Simulation summary

- Ge + Cd system (two neutral atoms in free space), lowest-energy spin-unrestricted solution found: scalar-relativistic r²SCAN total spin squared ⟨S²⟩ at an interatomic distance of 0.3 Å 2.01, total spin squared ⟨S²⟩ at an interatomic distance of 0.4 Å 0.00, total spin squared ⟨S²⟩ at an interatomic distance of 0.45 Å 0.00, total spin squared ⟨S²⟩ at an interatomic distance of 0.5 Å 0.00, total spin squared ⟨S²⟩ at an interatomic distance of 0.6 Å 0.00, total spin squared ⟨S²⟩ at an interatomic distance of 0.7 Å 0.00
- monoclinic Ga2O3, interstitial lithium atom (Li_i), Li chemical potential of 0 eV relative to its elemental reference: r²SCAN with HSE06 band edges (remark: a lower state may be missing; not checked against measurements) formation energy (charge +1, Fermi level at VBM) -3.87 eV, midgap formation energy -1.78 eV
- gas-phase silyl-transfer TS leading from the reactants SiCl(CH3)3 and Si2H6 to the products CH3SiCl(CH3)SiH3 and SiH3CH3, singlet PES: ωB97X-D3(BJ) length of the breaking Si–C bond 2.18 Å, Mayer bond order (MBO) of the Si–C bond being broken 0.59, d(Si–Si) of the breaking bond 2.57 Å, Mayer bond-order index for the dissociating Si-Si bond 0.46, r_Si–Si (bond being formed) 2.51 Å, MBO(Si–Si) for the bond being formed 0.52
- wurtzite GaN (P63mc, hexagonal), defect pair of an interstitial hydrogen atom and an aluminum atom occupying a gallium lattice site (H_i–Al_Ga), charge +1, Cs symmetry, local vibrational mode: the 5th highest of 6, in a phonon gap: DFT (r2SCAN) mode kinetic energy fraction on the defect Al 0.49, fraction of the mode's kinetic energy on an N atom 1.88 Å from the defect's Al (larger fraction of 2 such atoms) 0.08, mode kinetic energy fraction on the larger contributor of 2 nearby Ga atoms 0.07, squared amplitude of the normalized mass-weighted eigenvector on a nearby Ga atom (smaller value of 2 such atoms) 0.07, fraction of the mode's kinetic energy on an N atom 1.88 Å from the defect's Al (smaller fraction of 2 such atoms) 0.06, angle between the c axis and the displacement of the defect Al atom 88 degrees
- hexagonal Pd2Si (P-62m, hexagonal), (10-11) facet, outer planes as cut: Pd/Pd/Pd/Pd at depths of 0.0/0.3/0.6/1.1 Å: rev-vdW-DF2 (remark: not checked against measurements) electron work function 4.87 eV [measured: Pd2Si (P-62m): work function 5.1 eV (approximate mid-value of reported values)]
- C (Fd-3m), interstitial Ni, neutral: DFT (PBEsol) (remark: from a small supercell, whose images affect the defect strongly) on-site spring constant k_min of nickel in the most compliant direction 10.8 eV/Å², Ni self-force constant in the principal direction of intermediate stiffness 52.5 eV/Å², on-site IFC of Ni (stiffest axis) 52.5 eV/Å²
- α-cristobalite SiO2(101) slab bearing 4.9 single silanols (≡Si-OH) per square nanometer of surface, band of the O-H stretch of OH bonded to Mo (one mode per cell) at the reacting site after the step O-MoCl4* + H2O + H2O → O-MoCl3(OH)* + HCl + H2O (earlier: MoCl5 binds at O-H and loses Cl as HCl), 1.6 nm² surface cell: r²SCAN+rVV10 (remark: such values missed their lab check in r2SCAN+rVV10; the product may have lower forms) harmonic vibrational frequency 3677 1/cm, Morse-estimated fundamental ν01 3483 1/cm, harmonic wavenumber after deuteration (H → D) 2675 1/cm
- reaction 3 Rh(CH2CHCH2)(CO)2(g) + 2 Si2H6(g) → Rh3Si4(s) + 3 CH3CHCH2(g) + 6 CO(g) + 9/2 H2(g): ωB97M(2) with measured sublimation enthalpies and rev-vdW-DF2's formation energy of the solid (remark: the same calculation in ωB97M-V missed its lab check) reaction enthalpy at 298 K -5.49 eV
- cubic RuAl (Pm-3m, cubic), argon trapped by the ruthenium vacancy: r²SCAN+rVV10 on rescaled r²SCAN geometries (remark: not checked against measurements; the small cell strains the interstitial, raising its energy) common logarithm of the vacancy content per matrix atom that puts half of the Ar in Ar–vacancy complexes at 100 °C -82.1, common logarithm of the vacancy content per matrix atom that puts half of the Ar in Ar–vacancy complexes at 400 °C -45.5, common logarithm of the vacancy content per matrix atom that puts half of the Ar in Ar–vacancy complexes at 800 °C -28.5
- non-crystalline Al2O3 carrying 7.2 fluorine atoms per nm² of surface, surface O atom (bonded to 3 Al, and to Zr of the adsorbate; 1.7 Å below the adsorbate-free surface's top heavy atom) beside intact adsorbed ZrCl4, 0.90 nm⁻² coverage: PBEsol ΔSCF on r²SCAN+rVV10 geometries (remark: its lab check passed, but had no case like this; one small patch, and a learned potential made the glass; the surface is metastable, as it has a lower form; a bond of the surface opens) oxygen 1s ionisation energy referred to the adsorbate-free surface's vacuum level after calibration against a single measured line 537.44 eV, XPS chemical shift of O 1s from the substrate component -0.30 eV
- one F atom replacing one O atom in amorphous In-Zn oxide (In:Zn atomic ratio 1:2), at an O site originally bonded to Zn at 1.93 Å, Zn at 2.07 Å, Zn at 2.07 Å, Zn at 2.15 Å, Zn at 2.16 Å, Fermi level at the conduction band minimum, against ½F2 and ½O2: hybrid DFT (HSE06) (remark: a learned potential made the glass; not checked against measurements; one site in one model) formation energy of the defect in the +1 charge state -1.10 eV
- cleavage of the Si–N bond by aqueous F⁻ in the Si(NH2)3-N(CH3)2 cluster model of SiCN, associative attack at 1 molar etchant, with 3 more water molecules included explicitly: ωB97M-V/SMD//B3LYP-D4 (remark: this method missed its lab check; ωB97M-V's Si-N barriers are far below those from measured etch rates) Gibbs free energy of activation ΔG‡ at 25 °C for the greatest climb from the reactants or any previously reached minimum 70.9 kJ/mol, decadic logarithm of the Eyring–Polanyi rate per bond in s⁻¹ at 25 °C with etchant at 1 mol dm⁻³ 0.4, log_10 of the per-bond second-order Eyring rate constant (M⁻¹ s⁻¹) at 25 °C in the dilute limit 0.4
- 2×1 reconstruction of the clean Si(001) surface, reaction BH3(g) → BH2* + H* (dissociative adsorption; BH2 goes to the As atom and H to the Si atom) at the two atoms of one dimer (bare Si and bare As), 2.36 nm² supercell: transition-state theory on rev-vdW-DF2//r²SCAN+rVV10 (remark: r2SCAN+rVV10 missed its lab check on barriers; a barrierless path may exist; a higher saddle may lie on the way; the adsorbed state is at another site; the saddle may be that of another motion) log10 k (s⁻¹) for barrier crossing from the adsorbed state, 400 °C 5.3, log10 k (s⁻¹) for barrier crossing from the adsorbed state, 600 °C 7.1, log10 k (s⁻¹) for barrier crossing from the adsorbed state, 800 °C 8.3, log10 k (s⁻¹) for barrier crossing from the adsorbed state, 1000 °C 9.0
- otherwise hydrogen-terminated Si(110) surface, reaction Ge2H6(g) → Ge2H5* + H* (dissociative adsorption) at two bonded surface atoms (bare Si and bare Si), 1.25 nm² supercell: transition-state theory on HSE06-D3(BJ)//r²SCAN+rVV10 (remark: r2SCAN+rVV10 missed its lab check on barriers) common logarithm of the barrier-crossing frequency per free site, in s⁻¹, from the gas at 1 Torr and 400 °C 3.6, common logarithm of the barrier-crossing frequency per free site, in s⁻¹, from the gas at 1 Torr and 600 °C 3.2, common logarithm of the barrier-crossing frequency per free site, in s⁻¹, from the gas at 1 Torr and 800 °C 3.0, common logarithm of the barrier-crossing frequency per free site, in s⁻¹, from the gas at 1 Torr and 1000 °C 2.9, log10 k (s⁻¹) for barrier crossing from the adsorbed state, 400 °C 10.0, log10 k (s⁻¹) for barrier crossing from the adsorbed state, 600 °C 10.7
- initially bare AlN(10-10), after adsorbing 4.3 HF per nm², 0.93 nm² cell: rev-vdW-DF2//r²SCAN+rVV10 vacuum level shift relative to the unmodified surface, referenced to the electrostatic potential deep in the slab 1.47 eV
- B-Ta2O5 (C2/c, monoclinic), calcium atom occupying a tantalum lattice site (Ca_Ta), under the most favourable growth conditions for the dopant, Δμ_Ca = -7.07 eV and Δμ_Ta = -8.07 eV relative to the elemental phases: r²SCAN with HSE06 band edges + a polaron self-interaction correction (remark: not checked against measurements) formation energy (charge -2, Fermi level at VBM) 9.08 eV
- polar o-Hf0.75Zr0.25O2 with 6.25% of the cations replaced by La and 1.56% of the O sites left vacant as compensation, no applied stress, random alloy modelled by one Hf23Zr7La2O63 SQS, single-domain, axis convention: 1 the longest axis, 3 parallel to P on the fluorite-referenced branch: DFT (PBEsol) (remark: not checked against measurements) C11 350 GPa, C22 358 GPa, C33 358 GPa, C23 123 GPa, C13 112 GPa, C12 139 GPa
- antipolar orthorhombic Pbca HfO2 with cation fractions of 12.5% aluminum and 12.5% tantalum, relaxed lattice parameters and positions (zero stress), one Hf24Al4Ta4O64 SQS, no configurational averaging: HSE06 on r²SCAN+rVV10 geometries (remark: not checked against measurements) computed band gap (counting any defect levels) 5.09 eV
- orthorhombic GeAsSe (Pnna, orthorhombic), hydrogen atom occupying a selenium lattice site (H_Se): r²SCAN+rVV10 with HSE06 band edges (remark: this method missed its lab check) ε(+/0) − Ev 0.97 eV, Ec − ε(+/0) 1.30 eV, ε(0/−) − Ev 1.26 eV, Ec − ε(0/−) 1.01 eV
- gaseous W(OH)4, name: tetrahydroxotungsten: B2GP-PLYP-D3(BJ)//ωB97X-D3(BJ) (remark: not checked against measurements) vertical ionization energy 7.21 eV, adiabatic ionisation potential (AIP) 6.57 eV, AEA 0.71 eV, anion vertical detachment energy 1.41 eV
- ZnO in the P63mc structure containing 8.8×10²⁰ gallium impurities per cubic centimeter on 2.08% of the zinc lattice positions, neutral dopants in a periodic supercell, undoped r2SCAN lattice parameters, without SOC: DFT (r2SCAN) (remark: not checked against measurements) cell volume times rms matrix element of the dopant potential between conduction states separated by 0.60 Å⁻¹ and lying 1.05 eV from the band edge 39 eV Å³
- bixbyite In2O3 (Ia-3, cubic), molybdenum atom occupying an indium lattice site (Mo_In), In position of site symmetry C2, defect charge +3, electron-phonon scattering not included: HSE06 (partly with r²SCAN force constants) + T-matrix and Boltzmann transport (remark: the same calculation in r2SCAN missed its lab check on dopants that give free carriers; the defect's scattering is probably a little low) number density of defects degrading the 300 K lattice thermal conductivity by 10% 3.8e+19 cm^-3, number density of defects degrading the 300 K lattice thermal conductivity by 50% 7.5e+20 cm^-3
- bromine substituting for a single silicon atom 3.1 Å beneath the nickel-terminated (100) surface of delta-Ni2Si, c > a > b cell setting: r²SCAN+rVV10 on rescaled rev-vdW-DF2 geometries (remark: the same calculation in rev-vdW-DF2 missed its lab check on pure metals; the clean slab may be magnetic) substitution energy of Br for Si (Br referenced to gas-phase HBr minus ½ H2, Si to solid Si) 4.56 eV
- all-amorphous HfO2-on-In2O3 stack, O atom (bonded to 2 In at 2.09 to 2.10 Å and 1 Hf at 2.16 Å; 4.0 Å from the defect's centre; 1.4 Å into the amorphous In2O3 from the interface) at an O vacancy with added 2 F (charge 0; 0.8 Å into the amorphous In2O3 from the interface) in a stack: r²SCAN ΔSCF on HSE06 geometries (remark: atoms' shifts narrowly missed their lab check; one small model of the interface) XPS binding-energy shift of O 1s from the same atom's defect-free value -0.47 eV
- SiMe2(NMe2)2 adsorbed on bare NiAl(110), adsorbed without dissociation, 1.08/nm²: r²SCAN+rVV10 surface deformation energy 0.27 eV, adsorbate preparation energy 0.69 eV, interaction energy of the deformed adsorbate and surface -2.07 eV, non-local dispersion part of the adsorption energy -0.74 eV
- cubic Au (Fm-3m, cubic), under uniaxial tension along [111], all other stress components relaxed: DFT (r2SCAN) initial modulus of elasticity 68 GPa
- gas-phase dissociation MoCp(NH2)⁺ → MoCp⁺ + NH2: ωB97M-V//ωB97X-D3(BJ) (remark: not checked against measurements) dissociation energy at 0 K 3.99 eV
- amorphous oxide of In and Ga in the atomic ratio 3:1, O atom (bonded to 2 In and 1 Ga; 2.97 Å from the defect) at interstitial H (charge -1; as H on metal; nearest metals In at 1.8 Å, In at 2.0 Å, Ga at 2.8 Å, In at 3.0 Å and Ga at 3.7 Å): DFT (r2SCAN) (remark: not checked against measurements; a learned potential made the glass; usually not the lowest form at this charge; without the cell's charged background, about 0.2 eV higher per unit of positive charge; with the core hole its sign may differ) initial-state contribution to the O 1s binding energy shift from the average over O atoms in the defect-free film -0.30 eV, initial-state O 1s core-level binding energy shift relative to the same atom in the defect-free structure 0.05 eV
- reaction MoF2* + H* → MoF* + HF* on the Mo(110) surface: r²SCAN+rVV10//rev-vdW-DF2 (remark: this method puts whole depositions too far uphill) reaction energy relative to isolated adsorbed species, without coadsorbate interactions 2.13 eV
- Cs + Os system (two neutral atoms in free space), lowest electronic state found, positive when Os carries the partial positive charge: scalar-relativistic r²SCAN dipole at 0.9 Å internuclear separation 3.34 D, dipole at 1 Å internuclear separation -0.64 D, dipole at 1.1 Å internuclear separation -1.92 D, dipole at 1.2 Å internuclear separation -1.20 D, dipole at 1.3 Å internuclear separation -0.54 D, dipole at 1.4 Å internuclear separation -0.42 D
- amorphous In-Ga-Zn oxide (In:Ga:Zn = 3:1:2), In atom (bonded to 6 O at 2.11 to 2.49 Å), defect-free, quenched sample 4: DFT (r2SCAN) (remark: such values missed their lab check, which had only other elements; a learned potential made the glass) C_Q (e²qQ/h) of ¹¹⁵In -185 MHz, η (EFG) 0.73
- TiI4 adsorbed on the (110) facet of Al3Ti with Al as the terminating layer: rev-vdW-DF2 ΔZPE of adsorption 0 eV, Bader charge on the adsorbate (net) -1.38 e, adsorption-induced work function shift Δφ for a surface area of 1.4 nm² per adsorbate 0.21 eV, maximum harmonic vibrational wavenumber of the adsorbate 197 1/cm